With r²SCAN+rVV10//rev-vdW-DF2, we obtain for CH$_3$NC(CH$_3$)NCH$_2$* → CH$_3$NC(CH$_3$)NCH* + H* on Ru(10-15) (remark: the same calculation in rev-vdW-DF2 missed its lab check) an intrinsic activation energy of the surface step, from the adsorbed reactant of 0.70 eV and a transition-state energy referenced to the vapor-phase reactant of -3.43 eV. With r²SCAN+rVV10, we obtain for substitutional defect Cr_W in an unsupported 2H-WSe$_2$ sheet one monolayer thick (remark: a lower bound, as the guest's own compounds aren't counted; not checked against measurements) a neutral dopant formation energy in W-rich conditions with bcc Cr as the dopant reference of 0.60 eV and a neutral dopant formation energy in Se-rich conditions with bcc Cr as the dopant reference of -1.02 eV. Calculations on the reaction CH3CH2CH* → CH3CH2C* + H* on Mo/N-terminated β-Mo2N(001) with harmonic transition-state theory on rev-vdW-DF2 (remark: this method missed its lab check on barriers) yield a log₁₀ of the forward rate constant k$_f$ (s⁻¹) at 200 °C of 13.0, a log₁₀ of the forward rate constant k$_f$ (s⁻¹) at 300 °C of 13.1, a log₁₀ of the forward rate constant k$_f$ (s⁻¹) at 400 °C of 13.1 and a lg(k$_{rev}$/s⁻¹) at 300 °C, site-normalised, unit coverages of 6.9. Calculations on the gas-phase reaction GeH3(NCO) → GeH2 + HNCO with PBE0-D3(BJ) (remark: not checked against measurements) yield a reaction enthalpy change, ΔH$_{rxn}$ (298 K) of 189.1 kJ mol⁻¹ and a reaction entropy ΔS$_r$ (298 K, 1 bar) of 141 J/(mol K). Calculations on the gas-phase dissociation GeMe3(dmae) → GeMe2(dmae) + CH3 (dmae: 2-dimethylaminoethoxo) with B2GP-PLYP-D3(BJ)//ωB97X-D3(BJ) (remark: not checked against measurements) yield a BDE(0 K) of 3.28 eV. With HSE06 on r²SCAN geometries, we obtain for an O atom (bonded to 2 In and 1 Ga; 3.69 Å from the defect) at interstitial H (charge +1; as a hydroxyl; nearest metals Ga at 2.3 Å, Ga at 2.5 Å, Zn at 2.6 Å, In at 2.7 Å and Zn at 3.2 Å) in amorphous 2:2:1 indium-gallium-zinc oxide (remark: such values missed their lab check; a learned potential made the glass) a ¹⁷O QCC (C_Q) of 3.05 MHz. Calculations on the fourth intermediate in the aqueous cleavage of the Si-O bond of SiF3-OSiH3 (a cluster model of SiO2) by NH2O⁻ (3 further explicit waters, etchant at 1 mol/L, associative path; at this point: adduct) with ωB97M-V/SMD//B3LYP-D4 yield a Wiberg bond index of the Si–O bond to the leaving group of 0.53, an IAO partial charge of the central Si of 1.91 e and an IAO-derived partial atomic charge on the O being displaced of -1.03 e. Calculations on Ni substituting for Al at the coincidence interface of NiAl(110) with bcc Ta(110) (one antisite atom per 0.70 nm², matched at 2:3 surface cells, rotated by 0°, Ta strained by 0.1% and 0.1%) with RPBE (remark: the same calculation in r2SCAN missed its lab check; an idealized interface, with no sites tried inside the Ta; the conductor would break within itself first) yield a Rice–Wang ΔW$_{sep}$ per antisite atom (NiAl fracture surface, < 0 embrittling) of 0.33 eV. Calculations on an O atom (bonded to 1 Ga and 3 Zn at 1.83 to 2.27 Å) in amorphous In-Ga-Zn oxide (In:Ga:Zn = 1:1:2) (defect-free, quenched sample 4) with r²SCAN (remark: such values missed their lab check; a learned potential made the glass) yield a ¹⁷O QCC (C_Q) of -2.47 MHz and an electric field gradient asymmetry parameter of 0.54. With RPBE//rev-vdW-DF2, we obtain for the reaction Nb(N(CH3)2)5(g) + 2/3 Si3H8(g) → NbSi2(s) + 5 CH3NCH2(g) + 31/6 H2(g) (remark: this method missed its lab check, putting depositions too far uphill) a reaction energy (electronic) of 3.00 eV, a Δ$_r$G at 200 °C, p$_i$ = 1 bar for every gas of -3.55 eV, a Δ$_r$G at 300 °C, p$_i$ = 1 bar for every gas of -4.72 eV and a Δ$_r$G at 400 °C, p$_i$ = 1 bar for every gas of -5.88 eV. With transition-state theory on r²SCAN+rVV10, we obtain for the reaction Si-N + H2 → Si-H + H-N of one molecule with one Si-N bond in a-SiBCN containing 8 at.% H (Si$_{28}$B$_{24}$N$_{54}$C$_8$H$_{10}$ cell) (at one 1.86 Å bond picked for a low transition state, with the attacked Si bonded to 3 N and 1 C, and the leaving N to 3 Si at angles of 107° and 119° to the bond) (remark: not checked against measurements; the glass is a bond-switching model; this glass's gap and easiest reactions may be those of defects; no tunnelling or back reaction) a log₁₀ k (k in s⁻¹, from the reactant complex, 400 °C) of 4.8, a log10 per-bond rate (s⁻¹, equilibrated with 1 bar of gas, 400 °C) of -0.9, a log₁₀ k (k in s⁻¹, from the reactant complex, 900 °C) of 7.6 and a log10 per-bond rate (s⁻¹, equilibrated with 1 bar of gas, 900 °C) of 2.3. With r²SCAN+rVV10, we obtain for the reaction Ru(chd)(CO)3 → RuC8H7O2* + H* + CO* (in which further bonds part too; Ru(chd)(CO)3 = tricarbonyl(1,3-cyclohexadiene)ruthenium) on clean copper (111) surface (0.88 nm² cell) (remark: not checked against measurements; other bonds change too) a reaction energy from the separated reactants to the adsorbed products of -1.48 eV.